Within HSE06 ΔSCF on r²SCAN+rVV10 geometries, an F atom (in C4F3; bonded to C; F-C 1.30 Å) of reacted hexafluorobutadiene (split into 3 × F (on Al) and C4F3 (on Al and N)) on clean AlN(10-10) surface (adsorbate coverage of 1.08 per nm²) (remark: its lab check passed, but had no case like this; other products may be lower) is found to have a F 1s core-level binding energy (CLBE, from the surface's pre-adsorption vacuum level, aligned to one measured peak) of 691.94 eV.
An F atom (in F4S; bonded to S, and to La of the surface; F-S 1.85 Å, F-surface La 2.73 Å) of reacted SF6 (split into F4S (on La) and 2 × F (on La)) on pristine hexagonal La2O3(0001) (adsorbate coverage of 0.83 per nm²) was studied in HSE06 ΔSCF on r²SCAN+rVV10 geometries (remark: its lab check passed, but had no case like this; other products may be lower; a little less sure, as it converged slowly), where its F 1s core-level binding energy (CLBE, from the surface's pre-adsorption vacuum level, aligned to one measured peak) equals 689.74 eV.
Within HSE06 ΔSCF on r²SCAN+rVV10 geometries, a surface F atom (bonded to Hf, and to Zr of the adsorbate; 0.6 Å below the adsorbate-free surface's top heavy atom) beside intact adsorbed ZrCl4 on fluorinated monoclinic HfO2(-111), with 18.3 F per nm² (coverage 0.76 per nm²) (remark: its lab check passed, but had no case like this; the surface is metastable, as it has a lower form; partly dissociated, with a bond stretched by over 18%) is found to have a F 1s core-level binding energy (CLBE, from the surface's pre-adsorption vacuum level, aligned to one measured peak) of 691.43 eV.
Within r²SCAN ΔSCF on r²SCAN+rVV10 geometries, an F atom (bonded to W, and to W of the surface; one of 3 alike) of intact adsorbed WF6 on adsorbate-free W(110) (adsorbate coverage of 0.88 per nm²) (remark: its lab check passed, but had no case like this; at best metastable, as a reacted form is lower) is found to have a F 1s binding energy (referenced to the Fermi level, calibrated to one measured line) of 684.86 eV.
Within HSE06 ΔSCF on r²SCAN+rVV10 geometries, an F atom (in a molecule with no bond to the surface; bonded to Cl; accepting an H bond from O; one of 2 alike) of intact adsorbed ClF3 on amorphous InGaZnO4 with a surface OH density of 6.9 nm⁻² (adsorbate coverage of 0.86 per nm²) (remark: its lab check passed, but had no case like this; one small patch, and a learned potential made the glass; the surface is metastable, as it has a lower form; at best metastable, as a reacted form is lower; less sure, as electrons probably drifted into a level that the hole pulls down; a charge-transfer final state, so the main line may lie higher) is found to have a F 1s core-level binding energy (CLBE, from the surface's pre-adsorption vacuum level, aligned to one measured peak) of 690.56 eV.
Within HSE06 ΔSCF on r²SCAN+rVV10 geometries, an F atom (in HF, which has no bond to the surface; bonded to H; accepting an H bond from O, donating an H bond to O) of reacted atomic F (turned into HF (with H from the slab, with no bond to the surface)) on α-Al2O3 (0001) (hydroxylated, bridging OH: 15.3 nm⁻²) (adsorbate coverage of 0.73 per nm²) (remark: its lab check passed, but had no case like this; other products may be lower) is found to have a F 1s core-level binding energy (CLBE, from the surface's pre-adsorption vacuum level, aligned to one measured peak) of 689.90 eV.
An added F atom (bonded to 1 Al at 1.84 Å and 2 Zn at 2.07 to 2.21 Å; 0.3 Å into the amorphous Al2O3 from the interface) at an O vacancy with added F (charge +1; 0.3 Å into the amorphous Al2O3 from the interface) in a stack of amorphous InGaZn4O7 capped with amorphous Al2O3 was studied in PBEsol ΔSCF on HSE06 geometries (remark: atoms' shifts narrowly missed their lab check; one small model of the interface), where its core-level F 1s binding energy (on a scale that puts the mean O 1s line of the amorphous Al2O3 at 531 eV, calibrated to one measured line of each element) equals 686.04 eV.
Within r²SCAN ΔSCF on r²SCAN+rVV10 geometries, an F atom (in C4F5; bonded to C; F-C 1.39 Å; one of 4 alike) of reacted hexafluorobutadiene (split into F (on Ga) and C4F5 (on Ga and O)) on bare β-Ga2O3(010) (coverage 0.73 per nm²) (remark: its lab check passed, but had no case like this; the surface is metastable, as it has a lower form; other products may be lower) is found to have a F 1s core-level binding energy (CLBE, from the surface's pre-adsorption vacuum level, aligned to one measured peak) of 691.83 eV.
An F atom (bonded to Si of the surface; one of 2 alike) of reacted F2 (split into 2 × F (on Si)) on bare Si0.5Ge0.5(100), with buckled dimers (p(2×2)) (coverage 0.82 per nm²) was studied in HSE06 ΔSCF on r²SCAN+rVV10 geometries (remark: one random arrangement of the alloy; other products may be lower), where its F 1s core-level binding energy (CLBE, from the surface's pre-adsorption vacuum level, aligned to one measured peak) equals 689.93 eV.
An F atom (bonded to Mo; accepting an H bond from O; one of 5 alike) of intact adsorbed MoF6 on hydroxylated wurtzite ZnO(0001), with 5.6 bridging OH per nm² (coverage 0.92 per nm²) was studied in PBEsol ΔSCF on r²SCAN+rVV10 geometries (remark: its lab check passed, but had no case like this; the slab has an unscreened polarization field; partly dissociated, with a bond stretched by over 18%; the slab's own field lowers the top's lines by roughly 0.2 eV against the substrate's; a bond of the surface opens), where its F 1s core-level binding energy (CLBE, from the surface's pre-adsorption vacuum level, aligned to one measured peak) equals 687.70 eV.
An F atom (bonded to Cu of the surface; one of 2 alike) of reacted NF3 (split into NO (with O from the slab, with no bond to the surface) and 3 × F (on Cu)) on bare Cu2O(111) (coverage 0.81 per nm²) was studied in HSE06 ΔSCF on r²SCAN+rVV10 geometries (remark: its lab check passed, but had no case like this; another termination may be more stable; the surface is metastable, as it has a lower form; includes a rearrangement of the slab; other products may be lower; less sure, as electrons probably drifted into a level that the hole pulls down), where its F 1s core-level binding energy (CLBE, from the surface's pre-adsorption vacuum level, aligned to one measured peak) equals 687.88 eV.